Simulation summary

Crystal  Case  Theory  Remark  Result
RhO(EtCp) adsorbed on Rh(100)  -  rev-vdW-DF2  this method missed its lab check; a bond is so stretched that an adsorbate may be little more than its pieces  ΔE_form (ref. Rh(s), CH4(g), H2O(g), H2(g)) 5.63 eV
interstitial molecular O2 in amorphous indium gallium oxide (In:Ga = 1:5)  at a site beside a void where it rests at charge 0 as a triplet O2 molecule, with O bonded to no metal, and O bonded to no metal, Fermi level at the conduction band minimum, against O2 gas  HSE06 (relaxed in HSE06)  a learned potential made the glass; not checked against measurements, and a related check on crystals missed; without dispersion; one site in one model  E_f (q = -1) -0.20 eV; E_f (q = -2) -0.95 eV
CH2(ads) on C6H6-precovered Mo(110) with a C6H6 areal density of 1.7 × 10^14 cm⁻²  1.75 nm² cell  r2SCAN+rVV10//rev-vdW-DF2  the same calculation in rev-vdW-DF2 missed its lab check on clean surfaces  formation energy relative to CH4(g) and H2(g) 0.16 eV
CH2OH adsorbed on Ir(111) precovered with 1.9 acac per nm²  1.61 nm² cell, acac: acetylacetonate  optB88-vdW//rev-vdW-DF2  the same calculation in rev-vdW-DF2 missed its lab check on clean surfaces  formation energy relative to CH4(g), H2O(g) and H2(g) 0.67 eV
interstitial hydrogen in amorphous indium gallium zinc oxide (In:Ga:Zn = 4:1:1)  mean over 3 sites with 2 In + 1 Ga around the hydroxyl's O, Fermi level at the conduction band minimum, against ½H2  HSE06  a learned potential made the glass; not checked against measurements  E_f (q = +1) -1.17 eV
adsorbed SiCl3 on the Ni-terminated δ-phase Ni2Si(100) slab (lattice parameters b < a < c) with a preadsorbed Si coverage of 15.3 nm⁻²  1.05 nm² cell  optB88-vdW//rev-vdW-DF2  the same calculation in rev-vdW-DF2 missed its lab check on clean surfaces  formation energy relative to HCl(g), SiH4(g) and H2(g) -3.40 eV; adsorption energy penalty vs. the clean surface (positive = weaker binding) 0.64 eV
low-density a-InGaZnO4 (5.53 g/cm³) with interstitial O  mean over sites, Fermi level at the conduction band minimum, against ½O2  DD-PBE0  a learned potential made the glass; not checked against measurements, and a related check on crystals missed  E_f (q = -2) -2.34 eV
O atom in an interstitial position near the boundary between orthorhombic Hf0.5Zr0.5O2(100) and amorphous SiO2  0.8 Å into the amorphous SiO2 from interface 2, bonded to 1 O + 1 Si at charge +2, bonded to 1 Hf + 2 Si at charge -2, Fermi level at the VBM of orthorhombic Hf0.5Zr0.5O2, against O2 molecules  r2SCAN  one site in one model; includes a wider rearrangement of the stack; its rebonding leaves an atom further out short of a bond; not checked against measurements  E_f (q = +2) -0.82 eV
SiCl adsorbed on Ru/Si-terminated CsCl-type RuSi(110) precovered with 6.2 P per nm²  0.97 nm² cell  rev-vdW-DF2  this method missed its lab check on clean surfaces  formation energy relative to SiH4(g), HCl(g) and H2(g) -1.15 eV; adsorption energy penalty vs. the clean surface (positive = weaker binding) 0.41 eV
near-interface Ga_Si in a-SiO2/a-InGaZnO4 (model 2)  2.8 Å into the amorphous SiO2 from interface 1, at a site bonded to 4 O, Fermi level at the VBM of amorphous InGaZnO4, against α-Ga and Si  HISS  one site in one model; a hybrid's energy for a metal is a doubtful reference; not checked against measurements  E_f (q = +1) 5.12 eV; E_f (q = 0) 6.39 eV; E_f (q = -1) 7.44 eV
(O2)_i in amorphous In–Ga–Zn–O (In:Ga:Zn = 1:1:2)  mean over sites beside voids, Fermi level at the conduction band minimum, against O2 gas  DD-PBE0  a learned potential made the glass; not checked against measurements, and a related check on crystals missed; without dispersion  E_f (q = -1) -0.09 eV
CH3C(CH)O on the Al/Cu-terminated η2-CuAl(001) surface, with a the longest and b the shortest cell axis  -  RPBE//rev-vdW-DF2  the same calculation in rev-vdW-DF2 missed its lab check  formation energy relative to CH4(g), H2O(g) and H2(g) 2.69 eV
N on O's site near the interface of amorphous Al2O3 on amorphous InGaZnO4  5.2 Å into the amorphous Al2O3 from interface 2, at a site bonded to 3 Al, Fermi level at the VBM of amorphous InGaZnO4, against N2 molecules and O2 molecules  HISS  one site in one model; includes a wider rearrangement of the stack; not converged with the cell's size; an unsure charge correction; not checked against measurements  E_f (q = +5) -7.09 eV; E_f (q = +3) -1.75 eV
interstitial O near the interface of SiO2 on 4H-SiC(11-20)  1.1 Å into the 4H-SiC from interface 2, bonded to 2 Si at charge 0, bonded to 2 Si at charge -2, Fermi level at the VBM of 4H-SiC, against O2 molecules  HSE06  one site in one model; the defect moves or rebonds away from this site; not checked against measurements  E_f (q = 0) 0.57 eV
interstitial hydrogen near the interfaces of a ZrO2/SiO2 bilayer dielectric on Si(001)  6.5 Å into the Si from interface 1, the upper (001) face of Si against SiO2, bonded to 2 Si at charge +1, bonded to 1 Si at charge -1, Fermi level at the VBM of Si, against H2 molecules  HISS  one site in one model; its depth differs with its charge; not checked against measurements  E_f (q = -1) 2.80 eV
near-interface Si vacancy, HfO2/SiO2 on (001) Si  7.2 Å into the Si from interface 1, the upper (001) face of Si against SiO2, at a site bonded to 4 Si, Fermi level at the VBM of Si, against Si  r2SCAN  one site in one model; not checked against measurements  E_f (q = -2) 5.04 eV
Al(CH3)Cp adsorbed on Al-terminated Ni2Al3(10-11)  -  optB88-vdW//rev-vdW-DF2  the same calculation in rev-vdW-DF2 missed its lab check  energy of formation from Al(s), CH4(g) and H2(g) 5.04 eV
interstitial O near the SiO2/Si0.5Ge0.5(001) interface, with Si0.5Ge0.5 strained to match Si  3.7 Å into the amorphous SiO2 from interface 2, bonded to 1 O + 1 Si at charge 0, bonded to 2 Si at charge -2, Fermi level at the VBM of Si0.5Ge0.5, against O2 molecules  HISS  one site in one model; not converged with the cell's size; its depth differs with its charge; not checked against measurements  E_f (q = -2) 1.10 eV
SiH2I adsorbed on Si-terminated CoSi2(111) precovered with 0.7 iPr-dad per nm²  1.49 nm² cell, iPr-dad: 1,4-diisopropyl-1,4-diazabutadiene  rev-vdW-DF2  this method missed its lab check on clean surfaces  formation energy relative to SiH4(g), HI(g) and H2(g) -2.01 eV
SiH2Cl adsorbed on Si-terminated Mo3Si(110) precovered with 17.7 F per nm²  1.35 nm² cell  optB88-vdW//rev-vdW-DF2  the same calculation in rev-vdW-DF2 missed its lab check on clean surfaces; the surface itself rearranges  formation energy relative to SiH4(g), HCl(g) and H2(g) 0.38 eV; adsorption energy penalty vs. the clean surface (positive = weaker binding) 2.31 eV
SiH3SiHSiH3 adsorbed on Co/Si-terminated CoSi(100) precovered with 3.4 CH2CHCH2 per nm²  1.17 nm² cell  rev-vdW-DF2  this method missed its lab check on clean surfaces; the layer rearranges into a higher form than its reference, and a lower one may exist  formation energy relative to SiH4(g) and H2(g) -1.15 eV; adsorption energy penalty vs. the clean surface (positive = weaker binding) 2.35 eV
SiH2CH3 adsorbed on Si-terminated TaSi2(10-12) precovered with 7.9 CH3 per nm²  1.53 nm² cell  RPBE//rev-vdW-DF2  the same calculation in rev-vdW-DF2 missed its lab check on clean surfaces; the surface itself rearranges; the layer rearranges into a higher form than its reference, and a lower one may exist; an adsorbed state may be short-lived; the layer has a lower arrangement that the search missed  formation energy relative to CH4(g), SiH4(g) and H2(g) 1.45 eV; adsorption energy penalty vs. the clean surface (positive = weaker binding) 1.50 eV
O_i near the a-ZrO2/a-SiO2 interface  0.6 Å into the amorphous ZrO2 from interface 1, bonded to 2 O at charge +2, bonded to 2 Si + 1 Zr at charge -2, Fermi level at the VBM of amorphous ZrO2, against O2 molecules  HISS  one site in one model; its depth differs with its charge; not checked against measurements  E_f (q = +2) -1.57 eV
Si(CH3)2(OC(CH3)(CHC(CH3)(O))) adsorbate on the (111) surface of platinum  -  RPBE//rev-vdW-DF2  the same calculation in rev-vdW-DF2 missed its lab check  formation energy referenced to gas-phase CH4, H2O, SiH4 and H2 6.18 eV
SiF adsorbed on Si-terminated tetragonal WSi2(112) precovered with 12.9 O per nm²  1.24 nm² cell  RPBE//rev-vdW-DF2  the same calculation in rev-vdW-DF2 missed its lab check on clean surfaces; the surface itself rearranges; the layer rearranges into a higher form than its reference, and a lower one may exist; may include a further rebuilding of the surface  formation energy relative to HF(g), SiH4(g) and H2(g) 0.38 eV; adsorption energy penalty vs. the clean surface (positive = weaker binding) 1.24 eV
ZrCl adsorbed on Al-terminated D023-ZrAl3(110)  -  rev-vdW-DF2  this method missed its lab check  energy of formation from Zr(s), HCl(g) and H2(g) -2.05 eV
CH3CH(CH3)NCH on Al-terminated NiAl(100)  -  RPBE//rev-vdW-DF2  the same calculation in rev-vdW-DF2 missed its lab check  formation energy relative to CH4(g), NH3(g) and H2(g) 3.24 eV
C on Si's site near the interface of SiO2 on Si3N4  1.8 Å into the amorphous SiO2 from interface 2, at a site bonded to 1 N + 3 O, Fermi level at the VBM of amorphous Si3N4, against graphite and Si  HISS  one site in one model; includes a wider rearrangement of the stack; its depth differs with its charge; not checked against measurements  E_f (q = -1) 10.39 eV; E_f (q = -2) 13.91 eV
H interstitial in the interfacial region of Al2O3 on In-terminated (001) InAs  0.1 Å into the amorphous Al2O3 from interface 2, the lower cation-terminated (001) face of InAs against Al2O3, bonded to 1 O at charge +1, bonded to 1 O at charge -1, Fermi level at the VBM of InAs, against H2 molecules  HSE06  one site in one model; includes a wider rearrangement of the stack; an unsure charge correction; not checked against measurements  E_f (q = +1) -1.49 eV
H_i near the a-Al2O3/a-SiO2 interface  3.0 Å into the amorphous Al2O3 from interface 1, bonded to 1 O at charge +1, bonded to 2 Al at charge -1, Fermi level at the VBM of amorphous Al2O3, against H2 molecules  HISS  one site in one model; its depth differs with its charge; not checked against measurements  E_f (q = +1) -3.73 eV
HCO adsorbed on Ru(0001) precovered with 5.9 CH3 per nm²  1.02 nm² cell  rev-vdW-DF2  this method missed its lab check on clean surfaces; an adsorbed state may be short-lived  formation energy relative to CH4(g), H2O(g) and H2(g) 1.20 eV; adsorption energy penalty vs. the clean surface (positive = weaker binding) 0.06 eV
interstitial H near the SiO2/Si0.75Ge0.25(110) interface, with Si0.75Ge0.25 strained to match Si  0.4 Å into the amorphous SiO2 from interface 1, bonded to 1 Si at charge +1, bonded to 1 Si at charge -1, Fermi level at the VBM of Si0.75Ge0.25, against H2 molecules  HSE06  one site in one model; not checked against measurements  E_f (q = +1) 0.52 eV; E_f (q = 0) 1.56 eV